Calculated properties

When Hf solute in moly disilicide (MoSi$_2$) in I4/mmm, tetragonal (chemical-potential range limited by precipitation of the pure elements or by vacancies forming spontaneously, without other compounds as competing phases) is calculated with optB86b-vdW on r2SCAN geometries (remark: the same calculation in r2SCAN missed its lab check; may not be converged with the cell's size; this route is in doubt), the activation energy for Mo-vacancy-mediated diffusion at equilibrium under Mo-rich conditions, referenced to the most stable site is 9.39 eV and the Si-rich equilibrium activation enthalpy of diffusion via V_Mo, with its most stable site as the zero of energy is 7.93 eV.
We ran HSE06 on $\mathrm{V_{Ga}}$ in zinc-blende gallium(III) antimonide (lowest-energy structure taken separately for each charge) (remark: not checked against measurements) and found that its E$_f$(strained) − E$_f$(unstrained) for q = -3 at E$_F$ = E$_{VBM}$, hydrostatic ΔV/V$_0$ = -1.5% is -117 meV, its E$_f$(strained) − E$_f$(unstrained) for q = -3 at E$_F$ = E$_{VBM}$, hydrostatic ΔV/V$_0$ = +1.5% is 97 meV, its ΔE$_f$ at -2% biaxial strain in the (001) plane, lowest-energy defect orientation, q = -3, E$_F$ = E$_{VBM}$ is -450 meV, its ΔE$_f$ at +2% biaxial strain in the (001) plane, lowest-energy defect orientation, q = -3, E$_F$ = E$_{VBM}$ is -301 meV, its change in defect formation energy at -1% strain under uniaxial stress along [110] for charge state -3, most favorable orientation, Fermi level at the VBM is -226 meV and its change in defect formation energy at +1% strain under uniaxial stress along [110] for charge state -3, most favorable orientation, Fermi level at the VBM is -67 meV.
When a free-standing (201) film of 8 cation layers cut from antipolar orthorhombic (Pbca) HfO2 (indexed on a 10.0 × 5.2 × 5.0 Å cell, with 3 H2O taken up on each face per 74 Å² cell) is calculated with r2SCAN+rVV10 (remark: not checked against measurements; sensitive to the arrangement of H), the size of the vacuum-level shift from one face to the other is 0.37 eV and the ionisation energy minus that of the adsorbate-free film (taken from the bulk valence band edge, mean of both sides) is 0.67 eV.
We ran a mean-field microkinetic model on optB88-vdW//rev-vdW-DF2 (worse than guessing on published processes) on thermal ALD of TiSi2 on Si-terminated C49-TiSi2(021) (axes a < c < b) from Ti(N(CH3)2)2Cl2, then SiH2Cl2 (doses: 10 Pa for 2 s then 100 Pa for 10 s, with 5 s purges) (remark: this model missed its lab check; growth from the precursor alone may be false; the model has no sink for the precursor's carbon, so any that stays limits growth; some by-products' volatility is assumed; no growth of TiSi2, with solid Si3N4 favoured; that may be false, as this functional puts deposition too far uphill; the precursor alone deposits more if its residues can form a compound) and found that its net growth per cycle (GPC) of Si at 400 °C is 0.21 atoms/nm² and its net growth per cycle (GPC) of Ti at 400 °C is 0.11 atoms/nm².
When an O atom (bonded to 2 In and 1 Zn; 3.21 Å from the defect) at interstitial H (charge +1; as a hydroxyl; nearest metals Zn at 2.2 Å, In at 2.6 Å, In at 2.7 Å, In at 2.7 Å and In at 2.9 Å) in amorphous In-Zn oxide (In:Zn = 1:1) is calculated with r2SCAN (remark: such values missed their lab check; a learned potential made the glass), the ¹⁷O NMR quadrupolar coupling parameter C_Q is 2.67 MHz and the EFG tensor asymmetry is 0.71.
We ran r2SCAN on an O atom (bonded to 1 In, 1 Ga and 1 Zn; to 2 In, 1 Ga and 1 Zn without the defect; 2.19 Å from the defect) at an O vacancy (charge +2; the missing O was bonded to 1 In, 1 Ga and 2 Zn; nearest metals Zn at 1.9 Å, Ga at 2.2 Å, In at 2.6 Å, Zn at 2.7 Å and Zn at 3.0 Å) in amorphous InGaZnO$_4$ with a low mass density of 4.75 g cm⁻³ (remark: such values missed their lab check; a learned potential made the glass; includes a lasting rearrangement of the glass) and found that its ¹⁷O NMR quadrupolar coupling parameter C_Q is 6.22 MHz and its EFG tensor asymmetry is 0.14.
We ran PBEsol on the band of the O-H stretch of OH bonded to Ge (one mode per cell) at the reacting site after the step O-H* + HfCl4 → O-HfCl3* + HCl on (2×1)-reconstructed Ge(100) surface with each dimer capped by one OH and one H and all OH on the same side of the row (1.3 nm² per periodic cell) (remark: not checked against measurements; the product may have lower forms) and found that its out-of-plane IR intensity per cell is 21 km/mol.
When the etch step *Y + *OH + HF(g) + HF(g) → *Y-F + HF(g) + H2O(g) (HF turning OH into H2O, with a second HF as the proton's relay) on hydroxylated bixbyite Y2O3(111), with 3.1 bridging OH per nm² (1.94 nm² slab cell) is calculated with ωB97M-V//r2SCAN+rVV10 (remark: not checked against measurements), the ΔE$_{rxn}$ (separated reactants → separated products) is -0.60 eV.
We ran r2SCAN+rVV10 on a W monomer on Mo(211) (remark: this method missed its lab check on barriers; the adatom is metastable, as it's lower once it enters or rearranges the surface; the program warned about an electronic state; the slab's magnetism may be an artefact) and found that its exchange diffusion barrier with a surface atom is 1.263 eV.
When the etch reaction CoCl2(s) + 2 HNMe2(g) → Co(NMe2)2(g) + 2 HCl(g) of CoCl$_2$(s) in R-3m is calculated with ωB97M-V//r2SCAN+rVV10 (remark: only r2SCAN+rVV10 has a lab check's verdict), the total reaction energy per atom removed is 4.80 eV.
We ran r2SCAN on Ti on Mg's site in MgZn3Se4 in P-43m (an ordered alloy) and found that its shortest Ti–Se separation, defect charge +2 is 2.44 Å, its displacement of Ti from the lattice site in charge state +2 is 0.01 Å, its shortest Ti–Se separation, defect charge +1 is 2.52 Å, its displacement of Ti from the lattice site in charge state +1 is 0.00 Å, its shortest Ti–Se separation, defect charge 0 is 2.58 Å and its displacement of Ti from the lattice site in charge state 0 is 0.00 Å.
We ran rev-vdW-DF2//r2SCAN+rVV10 on the reaction O-AlBr2* + H2O → O-AlBr(OH)* + HBr (co-reactant's ligand exchange; following O-H* + AlBr3 → O-AlBr2* + HBr; the grafted Al is bonded to one O and one OH of the surface) on low-cristobalite SiO$_2$(101) carrying 4.9 single (Q³) SiOH groups per 100 Å² (A$_{cell}$ = 1.63 nm²) (remark: not checked against measurements; includes a rearrangement of the surface) and found that its adsorption energy prior to reaction (negative values indicate binding) is -0.99 eV.